compound & space group & system & functional & remark & result \\
\hline
ilmenite-type TiZnO3 & R-3, no. 148 & (0001)-oriented surface & the study of adsorption in HSE06+D4 (starting from r²SCAN's structures) & - & HSE06-D4 adsorption energy of OH 2.28 eV \\
zircon VLuO4 & - & (100)-oriented surface & the study of adsorption in HSE06+D4 (starting from r²SCAN's structures) & - & HSE06-D4 adsorption energy of OH 2.25 eV \\
monoclinic Ta2Zn3O8 & C2/c, no. 15 & (001)-oriented surface, slab: large & the study of adsorption in HSE06+D4 (starting from r²SCAN's structures) & - & HSE06-D4 adsorption energy of OH 1.69 eV \\
rhombohedral Al3MoTm2 & R-3m, no. 166 & (10-11)-oriented surface & the study of adsorption in HSE06+D4 (starting from r²SCAN's structures) & - & HSE06-D4 adsorption energy of OH -1.95 eV; Cl adsorption energy (HSE06+D4) -2.55 eV; HSE06-D4 adsorption energy of Cl relative to that of OH -0.60 eV \\
monoclinic Nb2TiZnO8 & C2/c, no. 15 & (010)-oriented surface, slab: large & the study of adsorption in HSE06+D4 (starting from r²SCAN's structures) & - & HSE06-D4 adsorption energy of OH 1.882 eV \\
ilmenite-type ZnSiO3 & R-3 & (0001) surface & the study of adsorption in HSE06+D4 (starting from r²SCAN's structures) & - & HSE06-D4 adsorption energy of OH 2.23 eV \\
trigonal NbTi3Ge2C2 & P3m1, no. 156 & (10-10)-oriented surface & the study of adsorption in HSE06+D4 (starting from r²SCAN's structures) & on one of two sides that nearly tie & HSE06-D4 adsorption energy of OH -1.25 eV \\
triclinic V2Ca2O7 & P-1, no. 2 & (001)-oriented surface & the study of adsorption in HSE06+D4 (starting from r²SCAN's structures) & - & HSE06-D4 adsorption energy of OH 2.19 eV \\
BaZn2O3 & Cmc21 & (110) surface, slab: large & the study of adsorption in HSE06+D4 (starting from r²SCAN's structures) & - & HSE06-D4 adsorption energy of OH 1.37 eV \\
orthorhombic PdNiSi2 & Pmc21, no. 26 & (110)-oriented surface & the study of adsorption in HSE06+D4 (starting from r²SCAN's structures) & - & HSE06-D4 adsorption energy of OH -1.51 eV \\
triclinic NiMg6 & P-1, no. 2 & (100)-oriented surface & the study of adsorption in HSE06+D4 (starting from r²SCAN's structures) & - & HSE06-D4 adsorption energy of OH -1.95 eV; Cl adsorption energy (HSE06+D4) -2.29 eV; HSE06-D4 adsorption energy of Cl relative to that of OH -0.35 eV \\
rhombohedral TiPbS2 & R-3m, no. 166 & (0001)-oriented surface & the study of adsorption in HSE06+D4 (starting from r²SCAN's structures) & - & HSE06-D4 adsorption energy of OH 0.27 eV; Cl adsorption energy (HSE06+D4) -1.04 eV; HSE06-D4 adsorption energy of Cl relative to that of OH -1.30 eV \\
Ge2VO6 & C2/c & (110) surface & the study of adsorption in HSE06+D4 (starting from r²SCAN's structures) & - & HSE06-D4 adsorption energy of OH 0.06 eV \\
tetragonal Zn9Ir2Pr & I41/amd, no. 141 & (110)-oriented surface & the study of adsorption in HSE06+D4 (starting from r²SCAN's structures) & - & HSE06-D4 adsorption energy of OH -1.11 eV; Cl adsorption energy (HSE06+D4) -1.98 eV; HSE06-D4 adsorption energy of Cl relative to that of OH -0.87 eV \\
trigonal CdMg2O3 & P-3m1, no. 164 & (10-12)-oriented surface & the study of adsorption in HSE06+D4 (starting from r²SCAN's structures) & - & HSE06-D4 adsorption energy of OH 1.89 eV \\
ZnNiGeO4 & Pnma & (100) surface & the study of adsorption in HSE06+D4 (starting from r²SCAN's structures) & - & HSE06-D4 adsorption energy of OH 1.55 eV \\